| Crystal | Symmetry | Case | Functional | Remark | Result | lab value |
|---|---|---|---|---|---|---|
| WK3O4F | P-43m | - | r²SCAN | doubtful | hole eff. mass (directional harmonic avg.) 6.437 m0 | - |
| Se | R-3 | 1.5 GPa | r2SCAN+D3(BJ) | doubtful | hole eff. mass (directional harmonic avg.) 1.753 m0 | Se (trigonal, P3121) at ambient pressure: hole mass = 1.4 m_e (density-of-states) |
| Sn3TiS8 | P3m1 | - | r2SCAN+D3(BJ) | - | hole eff. mass (directional harmonic avg.) 1.431 m0 | - |
| MoBiN3 | Ama2 | -2% axial strain in the [100] direction | r²SCAN | - | hole eff. mass (directional harmonic avg.) 0.444 m0; strain energy 4.040 meV/atom; σ (uniaxial, tension positive) -4.089 GPa | - |
| C4H5N3Se | P-1 | in the C4H5N3S lattice | r2SCAN+D3(BJ) | doubtful | hole eff. mass (directional harmonic avg.) 2.866 m0 | - |
| C6H7BrO3 | P1 | - | HLE17 | doubtful | hole eff. mass (directional harmonic avg.) 5.685 m0 | - |
| parawollastonite-type CdSiO3 | - | +2% axial strain in the [010] direction | HSEsol | doubtful | hole eff. mass (directional harmonic avg.) 2.915 m0 | - |
| C9H9ClN2O2 | P-1 | +2.4% biaxial strain in the (001) plane, other dimensions held | r2SCAN+D3(BJ) | - | hole eff. mass (directional harmonic avg.) 2.811 m0; strain energy 0.896 meV/atom; mean in-plane stress σ∥ (positive = tensile) 0.548 GPa | - |
| C34H22S4 | C2/m | 1.5 GPa | LDA | - | hole eff. mass (directional harmonic avg.) 0.953 m0 | - |
| YLaO3 | P-6m2 | (0001) biaxial strain, ε = -1.6% | r²SCAN | - | hole eff. mass (directional harmonic avg.) 1.601 m0; strain energy 7.563 meV/atom; mean in-plane stress σ∥ (positive = tensile) -3.523 GPa | - |
| ordered Ga0.625Al0.375As | R3m | -0.5% axial strain in the [11-20] direction | PBEsol | - | hole eff. mass (directional harmonic avg.) 0.136 m0; strain energy 0.220 meV/atom; σ (uniaxial, tension positive) -0.555 GPa | - |
| AgBC4PN3 | R3m | +2.4% uniaxial strain along [11-20], other dimensions held | r²SCAN | doubtful | hole eff. mass (directional harmonic avg.) 2.257 m0 | - |
| CaCsSbCl6 | P312 | - | optB88-vdW | doubtful | hole eff. mass (directional harmonic avg.) 4.841 m0 | - |
| Ca2GeSe4 | Cmmm | - | mBJ | - | hole eff. mass (directional harmonic avg.) 0.473 m0; median photon energy of the optical transitions 5.484 eV | - |
| Ta2SrO6 | P4/mmm | - | rVV10 | doubtful | hole eff. mass (directional harmonic avg.) 1.451 m0 | - |
| HfGeO4 | Pmmn | - | LAK | - | hole eff. mass (directional harmonic avg.) 1.476 m0 | - |
| Zn7PbO8 | P3m1 | - | PBEsol | - | hole eff. mass (directional harmonic avg.) 2.315 m0 | - |
| PbCs2Te2 | Ibam | - | HSE06 | doubtful | hole eff. mass (directional harmonic avg.) 5.162 m0 | - |
| orpiment (As2S3) | P2_1/c | - | rev-vdW-DF2 | - | hole eff. mass (directional harmonic avg.) 0.843 m0 | - |
| Sc2CaTe4 | I422 | - | r²SCAN | - | hole eff. mass (directional harmonic avg.) 0.665 m0 | - |
| YBO2Se | Cmc2_1 | +2.4% [010] uniaxial strain, lateral dimensions fixed | SG4 | doubtful | hole eff. mass (directional harmonic avg.) 0.672 m0 | - |
| Cs2GeBr3Cl2I | Cm | - | PBEsol | - | hole eff. mass (directional harmonic avg.) 0.758 m0 | - |
| C18H8B2N4O4 | P-1 | - | EV93 | doubtful | hole eff. mass (directional harmonic avg.) 1.240 m0 | - |
| Cd2CaCs2S4 | C2/m | - | r²SCAN | - | hole eff. mass (directional harmonic avg.) 0.940 m0; isotropic shear modulus μ (Hill approximation) 16.18 GPa; modulus of elasticity (Hill average) 40.93 GPa; Poisson's ratio (Voigt–Reuss–Hill average) 0.265; longitudinal acoustic velocity (polycrystalline average) 3.493 km s⁻¹ | - |